Calculated properties

MN12-SX gives Pt2SSe in P-4m2 a calculated smallest valence-to-conduction band gap at the same k-point of 1.815 eV.
GFN1-xTB (tight binding) gives B4PAs2Sb in R3m (+1% biaxial strain in the (11-20) plane) a calculated smallest valence-to-conduction band gap at the same k-point of 1.498 eV.
DFT (PBEsol) predicts that Zn3SiGe2P6 in C2 has a calculated smallest valence-to-conduction band gap at the same k-point of 0.443 eV.
DFT-LDA predicts that ZrTiPt2Si2 in P-4m2 (-1.6% biaxial strain in the (100) plane) has a calculated smallest valence-to-conduction band gap at the same k-point of 1.050 eV.
RS-DDH predicts that BaSr2Pb3S6 in C2/m (on the lattice of BaCa2Pb3S6) has a calculated smallest valence-to-conduction band gap at the same k-point of 2.565 eV.
DFT (PBEsol) predicts that Na2CsNbO4 in I-42m has a calculated smallest valence-to-conduction band gap at the same k-point of 3.931 eV.
DSH+SOC predicts that LuMoO4Cl in P-1 (-1% biaxial strain in the (001) plane) has a calculated smallest valence-to-conduction band gap at the same k-point of 5.819 eV.
HSEsol gives Mg4STe3 in R3m a calculated smallest valence-to-conduction band gap at the same k-point of 2.607 eV and a harmonic mean of the directional hole effective masses of 0.478 m0.
HSE06 hybrid DFT gives InAl3Sb4 in P-43m (at 3 GPa) a calculated smallest valence-to-conduction band gap at the same k-point of 1.482 eV.
r2SCAN meta-GGA gives ScInS2 in P6_3/mmc (-3% biaxial strain in the (0001) plane) a calculated smallest valence-to-conduction band gap at the same k-point of 1.835 eV.
DFT (PBEsol) gives MgZn2In2O6 in R3m a calculated smallest valence-to-conduction band gap at the same k-point of 0.573 eV.
HSE06 hybrid DFT predicts that Ga2Al2N3P in Cmm2 (+1.5% biaxial strain in the (001) plane, other dimensions held) has a calculated smallest valence-to-conduction band gap at the same k-point of 0.925 eV.
PBEsol0 predicts that MgZrN2 in R-3m (-2% biaxial strain in the (0001) plane) has a calculated smallest valence-to-conduction band gap at the same k-point of 3.613 eV.
HSEsol predicts that Ba6ZrO8 in Fm-3m has a calculated smallest valence-to-conduction band gap at the same k-point of 3.956 eV.
rev-vdW-DF2 gives GePtS2Se2 in Imm2 a calculated smallest valence-to-conduction band gap at the same k-point of 0.323 eV.
DFT-LDA gives Na2TlPBr6 in R-3 a calculated smallest valence-to-conduction band gap at the same k-point of 1.957 eV.
HISS gives Al7As5Sb2 in R3m (at 3 GPa) a calculated smallest valence-to-conduction band gap at the same k-point of 1.863 eV.
HSE06 hybrid DFT gives MgCd2Hg2Se5 in I-4m2 a calculated smallest valence-to-conduction band gap at the same k-point of 0.939 eV.
HSE06 hybrid DFT gives ZrTiGe2O8 in Immm a calculated smallest valence-to-conduction band gap at the same k-point of 3.067 eV.
r²SCAN0 predicts that MgBeZn2Te4 in R3m has a calculated smallest valence-to-conduction band gap at the same k-point of 3.576 eV.
BEEF-vdW predicts that Cs2AgCl7 in I4/mmm (+0.8% uniaxial strain along [001]) has a calculated smallest valence-to-conduction band gap at the same k-point of 0.849 eV.
HSE06 hybrid DFT predicts that CdB2PbO6 in R-3 (+1.2% biaxial strain in the (10-10) plane) has a calculated smallest valence-to-conduction band gap at the same k-point of 3.288 eV.
DSH predicts that SrGeTa2O8 in C2/m has a calculated smallest valence-to-conduction band gap at the same k-point of 7.960 eV.
revPBE0 gives LiYSSe in R3m a calculated smallest valence-to-conduction band gap at the same k-point of 4.548 eV.